{"compound": "RbK2In3I6", "space_group": "C2/m", "method": "r²SCAN+rVV10", "energy above the convex hull [meV per atom]": 46, "energy of cohesion [eV per atom]": 2.68, "D_calc [g/cm3]": 4.06, "ΔE_f with SOC [eV per atom]": -1.049}
{"compound": "Y2IrAl3", "space_group": "P6_3/mmc, No. 194", "method": "r2SCAN meta-GGA", "stiffness coefficient c11 [GPa]": 193, "stiffness coefficient c12 [GPa]": 52.2, "stiffness coefficient c13 [GPa]": 72.6, "stiffness coefficient c33 [GPa]": 230, "stiffness coefficient c44 [GPa]": 90.9}
{"compound": "Y7PdS5", "space_group": "Cmcm, No. 63", "method": "HSE06 hybrid DFT", "calculated band gap [eV]": 0.00}
{"compound": "RbKNpO4", "space_group": "I4mm, No. 107", "method": "r²SCAN+U", "Np 5f orbital occupancy per atom": 3.6, "band center ε_5f − E_VBM of occupied Np states [eV]": -1.36, "O 2p orbital occupancy per atom": 4.7, "band center ε_2p − E_VBM of occupied O states [eV]": -2.03}